{"compound": "Au4Ag", "space_group": "I4/m", "method": "r2SCAN+SOC", "remark": "doubtful: it includes the strain energy of another functional's geometry", "formation energy [eV per atom]": -0.04}
{"compound": "Hf2GeAs3", "space_group": "P-4m2", "system": "neutral V_Hf defect, 24-atom supercell", "method": "DFT (PBEsol)", "remark": "doubtful: the average over energy may be far from the value at the Fermi level itself, and can even change the other way", "density of states within about 0.4 eV of the Fermi level [states/eV per atom]": 0.371}
{"compound": "Sr3Cu2Sn4", "space_group": "C2/m", "method": "DFT (r2SCAN)", "volume [Å³ per atom]": 28.9}
{"compound": "Ta2NbCN2", "space_group": "P3m1", "system": "Zr_Nb defect, substitution level 1/4", "method": "DFT (PBEsol)", "substitution energy [eV]": 0.26}
{"compound": "vacancy-ordered double perovskite cesium tellurium chloride(111) slab", "system": "thickness t = 6.0 Å", "method": "optB88-vdW", "electron affinity [eV]": 3.46}
{"compound": "PtIn5(100) slab", "space_group": "I4/mcm", "system": "thickness t = 7.0 Å", "method": "PET-MAD-S 1.6 (machine-learned potential)", "surface energy [J/m²]": 0.57}
{"compound": "Sc4SbTe3", "space_group": "Cmmm", "system": "As_Sb defect, substitution level 1/4", "method": "DFT (r2SCAN)", "lattice constant a [Å]": 8.325, "lattice constant b [Å]": 11.74, "lattice constant c [Å]": 4.140, "mean distance from the doped site to its 6 nearest neighbours [Å]": 2.661, "change in volume per atom [%]": -1.054}
{"compound": "TaWS4", "space_group": "Pmmn", "system": "free-standing 2D crystal, 2-layer-thick film", "method": "MS-PBEl", "density of states within about 0.2 eV of the Fermi level [states/eV per atom]": 0.380}
{"compound": "Zr2CrTi2Mn", "space_group": "Cmcm", "method": "PET-OMat-S (machine-learned potential)", "formation energy [eV per atom]": -0.05}
{"compound": "Cu2InSe2S", "space_group": "Cc", "method": "DFT (PBEsol)", "bulk modulus [GPa]": 73}
{"compound": "Pd5Cu2Sb", "space_group": "Fmmm", "system": "Ni_Cu defect, substitution level 1/8", "method": "PET-OMat-S (machine-learned potential)", "substitution energy [eV]": 0.58}
{"compound": "TiSiO4", "space_group": "P-421m", "method": "TM", "mean electron effective mass [electron masses]": 1.95}